Q: What does GW (G₀W₀@PBE) give for SrTi2GeO6 (space group P4/mmm)?
A: The computed band gap is 3.32 eV.

Task: estimate the PBEsol result for Ba$_{2}$CaTeO$_{6}$ (space group No. 87).
Answer: volume 14.7 Å³/atom

Task: estimate the PBE+U result for AgFeF4 (space group Cmmm) (-0.5% uniaxial strain along [100]).
Answer: largest spin moment on one atom 4.277 μB, energy relative to the unstrained cell 0.118 meV/atom and uniaxial stress, positive in tension -0.426 GPa

Task: estimate the r2SCAN result for Ba3ZrTi2O9 (space group Pmm2) (at 10 GPa).
Answer: electron effective mass 1.00 m_e

Task: estimate the LDA result for Fe$_{2}$CoNi (space group No. 10) (+2% uniaxial deformation along [010], cell otherwise fixed).
Answer: density of states within about 0.2 eV of the Fermi level 0.959 states/eV per atom, mean Fermi velocity 2.781 10⁵ m/s, spin polarisation near the Fermi level -67.58 % and largest spin moment on one atom 2.704 μB

Task: estimate the r2SCAN result for a sheet of HfSeO (+2% biaxial strain in its plane) (remark: without LO-TO splitting).
Answer: highest zone-center phonon 445 cm-1

Q: What does SevenNet-0 (machine-learned potential) give for Pt2NiCu9 (space group P4/mmm) (-2% biaxial strain in the (110) plane)?
A: The volume is 12.2 Å³/atom.

Task: estimate the PBE+D3(BJ) result for SnSbF (space group P-6m2) (at 8 GPa).
Answer: change in volume -8.975 %